Crystal	Space group	System	Theory	Remark	Result	expt.
PtAg3Cu4	No. 25	+1.5% equibiaxial strain in (010)	DFT-PBEsol	-	density of states within about 0.2 eV of the Fermi level 0.249 states/eV per atom; energy relative to the unstrained cell 2.567 meV/atom; mean in-plane stress, positive in tension 1.828 GPa	-
Fe2N (diiron nitride)	No. 162	-	PET-OMat-S (machine-learned potential)	-	formation energy -0.08 eV per atom	Fe2N (ζ orthorhombic, Pbcn): formation enthalpy -0.9 kcal/mol
InGaP2	P3m1	-3% biaxial strain in the (0001) plane	DFT-r2SCAN	-	volume 21.9 Å³ per atom	-
InGa3P2As2	No. 8	-	r2SCAN+D3(BJ)	doubtful: it includes the strain energy of another functional's geometry	formation energy -0.44 eV per atom	-
SrCdH4F8	No. 22	-	DFT (LDA)	-	calculated band gap 5.35 eV	-
MgTaBi	P4/nmm	-	PET-OMat-S (machine-learned potential)	without LO-TO splitting	highest zone-center phonon frequency 236 cm⁻¹	-
PbCdSTe	No. 160	under an applied pressure of 0.5 GPa	DFT-HSE06	-	calculated band gap 0.64 eV	-
HgSnSe	P4/nmm	-	DFT-PBEsol	-	density 8.478 g/cm³; mean distance to the nearest neighbour 2.888 Å; lattice constant a 4.189 Å; lattice constant c 8.891 Å; mean distance from the Sn site to its 6 nearest neighbours 2.955 Å	-